formula  symmetry  system  theory  remark  result
adsorbate-free Co(0001)  -  O atom (bonded to H and C, and to Co of the surface) of intact adsorbed MeOH, adsorption density 1.19 nm⁻²  PBEsol ΔSCF on r²SCAN+rVV10 geometries  not checked against measurements  core-level O 1s binding-energy shift (relative to O bonded to H and C in gaseous MeOH, after adding the adsorbate-free surface's work function) -0.96 eV
an adlayer of Cp on Si-terminated TiSi(210) (axes b < c < a)  -  0.97 nm² cell  rev-vdW-DF2  -  work function of the adsorbate-covered surface at 1.0 per nm² 4.22 eV; layer-averaged Bader charge of the adsorbates at a surface density of 1.0 nm⁻² -0.45 e
beta-Si$_{3}$N$_{4}$  No. 176  complex of phosphorus at the silicon position and phosphorus at the silicon position, charge 0, Cs symmetry, local vibrational mode: the 4th highest of 4, in a phonon gap  DFT (r2SCAN)  -  fractional contribution to the kinetic energy of the mode from one nitrogen atom located 1.54 Å from the defect phosphorus 0.27; kinetic energy distribution (KED) fraction for one silicon atom in the vicinity of the defect 0.26; fraction of the mode's kinetic energy localized on the defect's P atom 0.14; KE(N)/KE(mode) for N at 1.70 Å from defect P (maximum over 3 such atoms) 0.04; kinetic energy distribution (KED) fraction for the 2nd most contributing of 3 N atoms located 1.70 Å from the defect P 0.03; kinetic energy distribution (KED) fraction for the 3rd most contributing of 3 N atoms located 1.70 Å from the defect P 0.03
Hf silicate Hf-O scission by H$_{2}$O$_{2}$(aq) (cluster model HfF$_{3}$-OSi(OH)$_{3}$, no O-O scission)  -  plus 3 explicit H2O, etchant conc. 1 M, route beginning with attachment of the incoming group to the metal  LC-ωPBE-D3(BJ)/SMD//B3LYP-D4  this method missed its lab check; includes the metal's uptake of water; the metal may hold too few waters; forms with a further bridge, which can be much lower, were left out  Gibbs free energy change from the separated reactants to the product complex at 25 °C -57.4 kJ mol⁻¹